Computed values

According to r²SCAN, silicon on the aluminum site (Si_Al) in α-AlF3 [R-3c, #167] has a shortest Si–F bond length, q = +1 of 1.70 Å, an off-center distance of the Si dopant, charge state +1 of 0.00 Å, a shortest Si–F bond length, q = -1 of 1.95 Å and an off-center distance of the Si dopant, charge state -1 of 0.10 Å.
According to HSE06, silicon on the calcium site (Si_Ca) in CaF2 [Fm-3m, #225] (remark: this charge state isn't settled) has a shortest Si–F bond length, q = +2 of 1.67 Å, an off-center distance of the Si dopant, charge state +2 of 0.53 Å, a shortest Si–F bond length, q = 0 of 1.94 Å, an off-center distance of the Si dopant, charge state 0 of 0.43 Å, a shortest Si–F bond length, q = -1 of 1.87 Å and an off-center distance of the Si dopant, charge state -1 of 0.86 Å.